crystal, system, theory, remark, quadrupole coupling C_Q of ⁷¹Ga [MHz], field-gradient asymmetry η
amorphous InGaZnO4 (cooled at 3 K/ps), "Ga atom (bonded to 4 O at 1.79 to 1.89 Å), defect-free, quenched sample 5", r2SCAN meta-GGA, such values missed their lab check; a learned potential made the glass, -20.1, 0.88